[LDA on r2SCAN+rVV10 geometries] a free-standing (110) film of 6 cation layers cut from rutile (P42/mnm) TiO2, 2×1 cell, bare, doped with 1 Ca for Ti and 1 O vacancy per 38 Å² cell, dopants in the second cation layer (remark: the same calculation in r2SCAN+rVV10 missed its lab check; includes a move of the O vacancy to the surface): segregation energy of Ca from the film's middle, negative if favorable = 0.184 eV per Ca
[r2SCAN+rVV10] free-standing (100) slab of polar orthorhombic (Pca21) HfO2 with 6 cation layers, polar axis along c, 1×2 supercell, clean surfaces, 1 Ca substituting for Hf in the outermost cation layer, 1 O vacancy, both per 51 Å² supercell (remark: this method missed its lab check; the doped film is only metastable; the doped film is only metastable with the dopants in the middle; includes a rearrangement of a face with the dopants in the middle): segregation energy of Ca from the film's middle, negative if favorable = -1.561 eV per Ca
[LDA on r2SCAN+rVV10 geometries] slab model of the monoclinic Hf0.5Zr0.5O2 (001) surface (P21/c, free-standing, 6 cation layers), Hf and Zr alternating by plane, 2×1 in-plane cell, bare surfaces, substitutional Ca on Hf (1) and O vacancies (1) per 53 Å² cell, dopants in the subsurface cation layer at the face with the lower undoped vacuum level (remark: the same calculation in r2SCAN+rVV10 missed its lab check): segregation energy of Ca from the film's middle, negative if favorable = -0.467 eV per Ca